Calculated properties

ωB97X-D3(BJ) predicts that the product complex of the gas-phase silylation Ni(CH2CHCH2)2 + SiH4 → Ni(CH2CHCH2)(SiH3) + CH3CHCH2 (singlet) has a r_Ni–C (bond cleaved in the reaction) of 2.00 Å, a Ni–C Mayer BO (bond cleaved in the reaction) of 1.22, a r_H–Si (bond cleaved in the reaction) of 4.25 Å, a H–Si Mayer BO (bond cleaved in the reaction) of 0.00, a d(Ni–Si) for the bond formed by the reaction of 2.24 Å and a MBO of the Ni–Si bond that forms in the reaction of 0.72.
ωB97X-D3(BJ) predicts that the gas-phase protolysis Ni(CH2CHCH2)Cp + HCl → Ni(CH2CHCH2)Cl + CpH has a R_Ni–C (reacting bond in reactant 1) of 2.08 Å, a BO_Mayer(Ni–C) of the reacting bond in reactant 1 of 1.74, a q_Hirshfeld(Ni) in the first reactant of 0.10 e, a length of the hydrogen–chlorine bond that reacts in the second reactant of 1.28 Å and a Mayer bond order of the reacting H-Cl bond in the second reactant of 0.99.